{"formula": "YRuO3", "sg": "Pnma, #62", "xc": "WC", "magnetization M [μ_B/atom]": 0.15}
{"formula": "Co2NiAl", "sg": "Fm-3m, #225", "case": "uniaxial [111] strain of +1.6%", "xc": "BEEF-vdW", "magnetization M [μ_B/atom]": 0.67}
{"formula": "Co3Pt2Pd2Ni", "sg": "P-4m2, #115", "xc": "AM05", "magnetization M [μ_B/atom]": 1.01}
{"formula": "LuFeZn4", "sg": "F-43m, #216", "xc": "rMS-RPBEl", "magnetization M [μ_B/atom]": 0.17}
{"formula": "MnAu5", "sg": "Cmmm", "xc": "PBEsol", "magnetization M [μ_B/atom]": 0.71}
{"formula": "rocksalt neptunium nitride", "xc": "HSE06", "magnetization M [μ_B/atom]": 1.80, "experiment": "saturation moment per atom = 0.7 μB (NaCl type)"}
{"formula": "Fe13Ga3", "sg": "Amm2, #38", "case": "P = 2.5 GPa", "xc": "r²SCAN", "magnetization M [μ_B/atom]": 2.09}
{"formula": "Fe2Ga", "sg": "P-3m1, #164", "xc": "rMGGAC", "magnetization M [μ_B/atom]": 1.70}
{"formula": "TiIrCoAl", "sg": "F-43m", "xc": "r²SCAN+rVV10", "magnetization M [μ_B/atom]": 0.25}
{"formula": "Y2CoCrO6", "sg": "R-3, #148", "xc": "HSEsol", "magnetization M [μ_B/atom]": 0.30}
{"formula": "MnAl (manganese aluminum)", "sg": "P4/mmm, #123", "case": "under uniaxial strain of -2.25% in the [001] direction, other dimensions fixed", "xc": "r²SCAN", "magnetization M [μ_B/atom]": 1.30}
{"formula": "RbCr5S8", "sg": "C2/m", "case": "+1.5% biaxial strain in the (001) plane", "xc": "mTASK", "magnetization M [μ_B/atom]": 1.07}
{"formula": "O3-cobalt dioxide", "xc": "rev-vdW-DF2", "magnetization M [μ_B/atom]": 0.26}
{"formula": "La3TiAl2O9", "sg": "P-3m1, #164", "xc": "PBEsol", "magnetization M [μ_B/atom]": 0.06}
{"formula": "LiMnAu4Zn2", "sg": "P4/mmm, #123", "xc": "PBEsol", "remark": "not the ground state", "magnetization M [μ_B/atom]": 0.49}
{"formula": "PuB12 (plutonium dodecaboride)", "sg": "Fm-3m, #225", "xc": "SCAN+rVV10", "magnetization M [μ_B/atom]": 0.32}
{"formula": "Bi3RuFe2O9", "sg": "C2/m, #12", "xc": "r²SCAN", "magnetization M [μ_B/atom]": 0.74}
{"formula": "CuFeNi4", "sg": "Pmmm, #47", "xc": "PBEsol", "magnetization M [μ_B/atom]": 0.77}
{"formula": "SmB5C", "sg": "P4mm, #99", "case": "biaxial ε∥ = +0.5%, (001) plane", "xc": "SCAN+rVV10", "magnetization M [μ_B/atom]": 0.85}
{"formula": "AlB2-type manganese diboride", "case": "[1-100], [0001] shear strain component = +3.38%", "xc": "PBEsol", "magnetization M [μ_B/atom]": 0.00, "experiment": "unstrained MnB2 (AlB2 type, P6/mmm): saturation moment per atom = 0.0633 μB"}
{"formula": "FePdS2", "sg": "P-6m2, #187", "xc": "PBEsol", "remark": "doubtful", "magnetization M [μ_B/atom]": 0.27}
{"formula": "Co2Ag3Al3", "sg": "P4/mmm", "xc": "PBEsol", "magnetization M [μ_B/atom]": 0.11}
{"formula": "perovskite KNiF3", "sg": "Pm-3m", "xc": "LAK", "magnetization M [μ_B/atom]": 0.00}
{"formula": "ScMnC2", "sg": "P4/nmm, #129", "xc": "r²SCAN", "magnetization M [μ_B/atom]": 0.51}